Simulation summary

Si-Si bond cleavage in Si(SiH₃)F₂-SiH₃ (a cluster model of silicon) by OH⁻ in aqueous solution, associative attack at 1 molar etchant, with 2 more water molecules included explicitly / PBE0-D3(BJ)/SMD//B3LYP-D4 (remark: this method missed its lab check) / Gibbs energy barrier at 25 °C (largest rise from the reactants or any minimum reached first) 39.7 kJ/mol / log10 of the Eyring rate per bond in s⁻¹ (25 °C, 1 mol/L of etchant) 5.8
gaseous Zn(OiPr)2, name: diisopropoxozinc / binary-encounter-Bethe (BEB) theory on G0W0 levels//ωB97X-D3(BJ) (remark: not checked against measurements) / electron energy at the peak of the ionization cross section 83 eV
hydroxylated bixbyite In2O3(111), with 3.4 bridging OH per nm², C atom (in C2H6InO3; bonded to 3 H and In) of the adsorbed product of the step O-InMe2* + O3 → O-InMe(CH2-OOOH)* (earlier: InMe3 binds at O-H and loses Me as CH4), coverage 0.56 per nm² / r2SCAN on r2SCAN+rVV10 geometries (remark: the product may have lower forms) / Bader charge of C (ground state) -0.39 e / Bader charge of C (with the core hole, counting its charge) -1.20 e / adsorbate's gain of Bader electrons with the core hole (which overstates the charge transfer) 0.16
the aqueous cleavage of the Ga-As bond of Ga(OH)2(H2O)-AsH2 (a cluster model of GaAs) by HF, 1 further explicit water, etchant at 1 mol/L, a path on which the metal first binds the new group / LC-ωPBE-D3(BJ)/SMD//B3LYP-D4 (remark: this method missed its lab check; in ωB97M-V/SMD it lies below a neighboring minimum, so is no barrier from that side; includes the metal's uptake of water; the metal may hold too few waters) / Gibbs energy of the third transition state relative to the separated reactants (Ga-As breaks, 25 °C) -3.3 kJ/mol
cubic BN, vacancy–sulfur complex (Vac_B–S_N), charge +1, spin 1/2, about Cs symmetry, nucleus: S with 3 B at 1.88 to 1.89 Å, part of the defect, 2.37 Å from the atom with the most spin / DD-PBE0 on HSE06 geometries (remark: may be spin-contaminated; the isotropic part lacks core polarization) / isotropic ³³S hyperfine coupling a 60.2 MHz / axial ³³S hyperfine coupling b (A∥ = a + 2b) 10.2 MHz
Si0.5Ge0.5(100)-(2×1), with one H on each dimer atom, recoil ejection of H from the surface, kick 50° from the outward normal at a random open azimuth to the H atom, which has 1 H-Ge bond to the surface and is outermost, 1.22 nm² cell at 0 K / HSE06 on r2SCAN geometries (remark: not checked against measurements) / frozen-atom removal energy (to take neutral H far away with every atom frozen) 3.15 eV
ordered ZnSe₀.₂₅S₀.₇₅ (space group P-43m, No. 215), potassium replacing zinc, chemically ordered alloy / HSE06 (remark: a lower state may be missing; a charge may not be stable; the host's gap may be too narrow; not checked against measurements) / transition level above valence band (+1/0) 0.40 eV / transition level below conduction band (+1/0) 2.64 eV / transition level above valence band (0/-1) 0.48 eV / transition level below conduction band (0/-1) 2.56 eV
4H-SiC (space group P63mc), P on C's site next to vanadium (V, which isn't a vacancy) on Si's site, 4H polytype, charge 0, spin 1, on the quasi-cubic site of C and the quasi-cubic site of Si, about C3v symmetry, nucleus: V with 4 C at 1.99 to 2.47 Å and 1 P at 2.28 Å, part of the defect and with the most spin / r2SCAN on HSE06 geometries (remark: not checked against measurements) / quadrupole coupling eQVzz/h of ⁵¹V 0.56 MHz
amorphous gallium-zinc oxide (5:1 Ga:Zn), O atom (bonded to 1 Ga and 2 Zn; to 2 Ga and 2 Zn without the defect; 2.65 Å from the defect) at an O vacancy (charge +2; the missing O was bonded to 3 Ga and 1 Zn; nearest metals Ga at 1.9 Å, Ga at 2.3 Å, Zn at 2.5 Å, Ga at 2.8 Å and Ga at 3.0 Å) / LAK on r2SCAN geometries (remark: such values missed their lab check; a learned potential made the glass; includes a lasting rearrangement of the glass) / quadrupole coupling C_Q of ¹⁷O 5.11 MHz
heterostructure of monolayer WS₂ on polar monolayer CuGaP₂Se₆, (2×2) on (1×1), polar sheet strained to be commensurate, on flipping its out-of-plane polarisation from away to towards WS₂ / rev-vdW-DF2 (remark: not checked against measurements; sensitive to the choice of valence shells) / change in energy -1.58 meV/Å²
single Zn adatom on uncoated InP(110) / HSE06//r2SCAN+rVV10 (remark: the same calculation in r2SCAN+rVV10 missed its lab check on barriers; the adatom is metastable, as it's lower once it enters or rearranges the surface) / hopping diffusion barrier in the easiest direction 0.520 eV / hopping diffusion barrier in the second easiest direction 0.675 eV
CdTe (F-43m) with Al on 3.12% of the Cd sites (4.5×10²⁰ cm⁻³), periodic array of neutral dopants, at the undoped r2SCAN+rVV10 lattice, no spin-orbit coupling / HSE06 on r2SCAN geometries (remark: not checked against measurements; the sampled k-points may miss some valleys) / Fermi level above the conduction band edge 1.032 eV
monoclinic ZrO₂, niobium–lanthanum complex (Nb_Zr–La_Zr), charge +1, spin 1/2, about C1 symmetry, nucleus: Nb with 7 O at 1.87 to 2.30 Å, part of the defect, 4.65 Å from the atom with the most spin / r2SCAN on HSE06 geometries (remark: transition-metal guests' couplings missed their lab check; a lower, rearranged state exists; in a test radical the isotropic part was over 25% off the all-electron value) / isotropic ⁹³Nb hyperfine coupling a -0.44 MHz / axial ⁹³Nb hyperfine coupling b (A∥ = a + 2b) 0.19 MHz
bare molybdenum (110) substrate, band of the rock of CH2 bonded to C and three Mo (one mode per cell) at the reacting site after the step Et* → CH2=CH2* + H* (earlier: Et is adsorbed alone), supercell cross-section 1.1 nm² / rev-vdW-DF2 (remark: not checked against measurements; the product may have lower forms) / infrared intensity (per cell, field normal to the surface) 0.1 km/mol
amorphous In-Ga-Zn-O (In:Ga:Zn = 4:1:1), H atom (of a hydroxyl; nearest O at 0.984 and 1.89 Å; its O has In at 2.14 Å (which has 5 O), Zn at 2.21 Å (4 O), In at 2.27 Å (6 O)) at interstitial H (charge -1; as a hydroxyl; nearest metals In at 2.4 Å, Ga at 2.5 Å, In at 2.5 Å, In at 2.6 Å and Zn at 2.7 Å) / r2SCAN (remark: such values missed their lab check, which had only other elements; a learned potential made the glass; it may ionize in a larger cell; metals trap two of the electrons, and in HSE06 such forms are almost never as stable as charge +1; includes a lasting rearrangement of the glass) / quadrupole coupling C_Q of ²H 0.233 MHz / field-gradient asymmetry η 0.06
BaZrO3 (space group Pm-3m), cleavage on the (110) plane, cubic perovskite structure, a cut that shares one atomic plane's atoms between the two sides, with O outermost on both sides / r2SCAN (remark: this cut was chosen for its relaxed work, and a flat one may break fewer bonds; on a k-mesh that may miss the band edges) / calculated band gap (at a rigid opening of 1.4 Å) 2.40 eV / calculated band gap (at a rigid opening of 1.9 Å) 2.17 eV / calculated band gap (at a rigid opening of 2.6 Å) 2.03 eV / calculated band gap (at a rigid opening of 3.6 Å) 1.96 eV
free-standing (0001) La₂O₃ slab (hexagonal, P-3m1) comprising 4 cation layers, planes indexed in a 3.9 × 3.9 × 6.1 Å lattice, (2×2) surface mesh, loading of 3 NH₃/53 Å² on each face / r2SCAN+rVV10 (remark: not checked against measurements) / mean cation Bader charge in cation layer 1 (counted from the surface, mean of both faces) 2.08 e / mean cation Bader charge in cation layer 2 (counted from the surface, mean of both faces) 2.08 e
amorphous Ga2O3, one Kr atom / transition-state theory on PBE0-D3(BJ) on r2SCAN+rVV10 geometries (remark: not checked against measurements; a learned potential made the glass; uncertain by an order of magnitude or more; a real film may be far more permeable; in some cells a lower path may be missing, or the barrier is only a lower bound for its path) / log10 of the permeability in mol/(m s Pa) (dilute gas, 25 °C, median over 5 cells) -95.6 / log10 of the permeability in mol/(m s Pa) (dilute gas, 200 °C, median over 5 cells) -65.6 / log10 of the permeability in mol/(m s Pa) (dilute gas, 400 °C, median over 5 cells) -50.4
wurtzite GaN (space group P63mc), As on N's site next to Fe on Ga's site, charge +2, spin 5/2, about Cs symmetry, nucleus: Ga with 4 N at 1.93 to 1.96 Å, 3.27 Å from the atom with the most spin, mean of 4 alike / HSE06 (remark: a state with opposed spins is lower; not HSE06's ground state) / quadrupole coupling eQVzz/h of ⁶⁹Ga -8.23 MHz / field-gradient asymmetry η 0.52 / net spin on the atom (in its Voronoi cell) 0.010 electrons / net s spin on the atom (in its PAW sphere) 0.002 electrons / net p spin on the atom (in its PAW sphere) 0.005 electrons / net d spin on the atom (in its PAW sphere) 0.004 electrons
hydrogen-passivated Si(100)-2×1 surface with one hydrogen atom on each dimer atom, etch step (*Si)2(*SiH)SiH + Br(g) → (*Si)2(*SiH)Si• + HBr(g) (Br• taking H), supercell cross-section 1.18 nm² / rev-vdW-DF2//r2SCAN+rVV10 (remark: r2SCAN+rVV10 missed its lab check on barriers; a barrierless path may exist; a lower path may exist; semilocal DFT tends to lower or remove radicals' barriers; the saddle may be that of another motion) / activation barrier (from the start of the path) 0.00 eV
vapor-phase abstraction reaction of Ta(CH₃O)₅ with hydrogen atoms producing Ta(CH₃O)₄(HCHO) and H₂ / transition-state theory with Eckart tunneling on r2SCAN-D4//ωB97X-D3(BJ) (remark: not checked against measurements) / log10 of the rate constant in cm³ molecule⁻¹ s⁻¹ (100 °C, high-pressure limit) -10.3 / log10 of the rate constant in cm³ molecule⁻¹ s⁻¹ (200 °C, high-pressure limit) -10.4 / log10 of the rate constant in cm³ molecule⁻¹ s⁻¹ (300 °C, high-pressure limit) -10.5 / log10 of the rate constant in cm³ molecule⁻¹ s⁻¹ (400 °C, high-pressure limit) -10.5
clean (001)-oriented monoclinic HfO₂ surface, surface O atom (bonded to 2 Hf, and to Ta of the adsorbate; 0.2 Å above the adsorbate-free surface's top heavy atom; one of 2 alike) beside reacted TaCl5 (split into Cl4Ta (on Hf and O) and Cl (on Hf)), coverage = 0.95/nm2 / PBEsol ΔSCF on r2SCAN+rVV10 geometries (remark: its lab check passed, but had no case like this; the surface is metastable, as it has a lower form; other products may be lower) / core-level O 1s binding energy (from the vacuum level of the adsorbate-free surface, calibrated to one measured line) 536.12 eV / core-level O 1s binding-energy shift (relative to the substrate's own line) -0.06 eV
the product complex of the gas-phase ligand exchange Rh(acac)(cod) + AlI3 → Rh(cod)I + Al(acac)I2, singlet; acac: acetylacetonate, cod: 1,5-cyclooctadiene / PW6B95-D3(BJ)//ωB97X-D3(BJ) (remark: not checked against measurements) / enthalpy at 298 K relative to the separated reactants -254.1 kJ/mol
boron in place of an tantalum atom in amorphous Ta₃₉Al₁₄N₄₇, averaged over the different sites / RPBE on r2SCAN geometries (remark: not checked against measurements; a learned potential made the glass) / substitution energy (against bulk B and bulk Ta) 1.53 eV